Computed values

- orthorhombic ScGa2N3 (space group Imm2): DD-RSH-CAM calculated direct gap E_g,dir 4.100 eV
- rhombohedral Ba3La4O9 (space group R-3): r2SCAN meta-GGA calculated direct gap E_g,dir 3.373 eV
- monoclinic HfO2, -3.6% uniaxial strain along [100], other dimensions held: r2SCAN meta-GGA mean nearest-neighbor separation 2.042 Å, shortest O–neighbor distance in the first coordination shell 2.010 Å, longest O bond length in the first coordination shell 2.205 Å
- Ti3S2Se4 (space group P3m1), +0.5% biaxial strain in the (0001) plane: r2SCAN+D3(BJ) softest optical mode frequency at q = 0 (negative if unstable) 26.33 cm^-1
- orthorhombic Y4BiAsO4 (space group Cmmm): HSE06 hybrid DFT DOS within ~0.4 eV of E_F 0.117 states/eV per atom, Hill shear modulus 35.21 GPa, VRH Young's modulus 91.97 GPa, largest normal-mode wavenumber at the simulation cell's Brillouin-zone center 628.9 cm^-1, ν_H 0.306, speed of sound (longitudinal, polycrystalline) 4.544 km/s
- tetragonal HfPt2 (space group I4/mmm): HSE06 hybrid DFT average volume per atom 17 Å3/atom
- trigonal ordered Mg0.5Zn0.5S0.75Te0.25 (space group P3m1), at 6 GPa: SCAN+rVV10 calculated direct gap E_g,dir 0.619 eV
- trigonal ordered Hf0.5Zr0.5SeTe (space group P-3m1): SCAN+rVV10 average volume per atom 28 Å3/atom
- CaMgAu2Sn (space group F222): HSE06 hybrid DFT calculated energy band gap 0.0 eV
- orthorhombic MgCu2SiSe4 (space group Pmn21), -2.4% uniaxial strain along [010]: MACE-MPA-0 (machine-learned potential) strain energy per atom 2.187 meV per atom, uniaxial tensile stress (negative in compression) -1.272 GPa
- monoclinic LaYTa2O8 (space group P2), +2.4% biaxial strain in the (001) plane, other dimensions held: HSE06 hybrid DFT calculated energy band gap 5.6 eV
- monoclinic ScIn2BN4 (space group C2/m): GGA-PBEsol formation energy 0.0 eV per atom
- monoclinic ordered CdGeAs0.5P1.5 (space group C2): vdW-DF-cx average volume per atom 23 Å3/atom
- MgCd3Rh4Ge2 (space group Cm): WC DOS within ~0.4 eV of E_F 0.427 states/eV per atom
- tetragonal Mg3Zn2Sn (space group P4/mmm): optB86b-vdW (remark: doubtful: it includes the strain energy of another functional's geometry) formation energy -0.1 eV per atom
- Ag3Al2GaSe6 (space group C2): vdW-DF3-opt1 average electron effective mass 0.06 m₀
- PtB (space group Cmcm): GGA-PBEsol DOS within ~0.2 eV of E_F 0.331 states/eV per atom, Fermi velocity averaged over the Fermi surface 5.846 10⁵ m/s
- orthorhombic KSiO2H (space group Cmcm): GGA-PBEsol (remark: doubtful) hole conductivity effective mass (directional harmonic mean) 4.576 m₀
- hexagonal Sr2NiCuAs2 (space group P-6m2): r2SCAN+rVV10 average volume per atom 22 Å3/atom
- orthorhombic Ba2CuSe3 (space group Immm): HISS average volume per atom 30 Å3/atom
- cubic IrCoZnGa (space group F-43m): GGA-PBEsol average volume per atom 13 Å3/atom
- rhombohedral NaRhTe2 (space group R-3m): PET-OMat-S (machine-learned potential) C44 10.46 GPa, ν_H 0.305, speed of sound (longitudinal, polycrystalline) 2.833 km/s, v_t (polycrystal) 1.500 km/s, θ_D^el 168.6 K
- rhombohedral Ti3C (space group R-3c), on the lattice of Ti3O: vdW-DF2 DOS within ~0.2 eV of E_F 0.927 states/eV per atom
- monoclinic ordered BeSnP1.5As0.5 (space group C2), -2.4% biaxial strain in the (001) plane: HSE06 hybrid DFT calculated energy band gap 1.4 eV